We ran B2GP-PLYP-D3(BJ)//ωB97X-D3(BJ) on the gas-phase dissociative electron attachment e⁻ + MePO3H2 → PO(OH)2 + CH3⁻ (parent molecule: methylphosphonic acid) (remark: not checked against measurements) and found that its thermochemical onset at 0 K is 3.93 eV.

When the gas-phase dissociative ionization e⁻ + MoOCl(OiPr) → MoCl(OiPr) + O⁺ + 2 e⁻ is calculated with ωB97M-V//ωB97X-D3(BJ) (remark: not checked against measurements), the thermochemical onset at 0 K is 20.42 eV.

We ran PBE0-D3(BJ)//ωB97X-D3(BJ) on the Au⁻ + CO channel in DEA to Au(CO) in the gas phase (remark: not checked against measurements) and found that its thermochemical onset at 0 K is -1.30 eV.

When the gas-phase dissociative ionization e⁻ + BCl(NMe2) → B(NMe2) + Cl⁺ + 2 e⁻ is calculated with PBE0-D3(BJ)//ωB97X-D3(BJ) (remark: not checked against measurements), the thermochemical onset at 0 K is 17.00 eV.

We ran B2GP-PLYP-D3(BJ)//ωB97X-D3(BJ) on the ionizing collision of an electron with a free PbH4 molecule producing PbH3 + H⁺ + 2e (remark: not checked against measurements) and found that its thermochemical onset at 0 K is 16.33 eV.

When the dissociative attachment process e + ZrCl3Br → Br⁻ + ZrCl3 in the gas phase is calculated with ωB97M-V//ωB97X-D3(BJ) (remark: not checked against measurements), the thermochemical onset at 0 K is 0.86 eV.

When the dissociative attachment process e + SeO(OH) → O⁻ + Se(OH) in the gas phase is calculated with r2SCAN-D4//ωB97X-D3(BJ) (remark: not checked against measurements), the thermochemical onset at 0 K is 2.85 eV.

When formation of the OH⁺ fragment ion via e⁻ + Ba(OH) → Ba + OH⁺ + 2e⁻ in the gas phase is calculated with r2SCAN-D4//ωB97X-D3(BJ) (remark: not checked against measurements), the thermochemical onset at 0 K is 17.79 eV.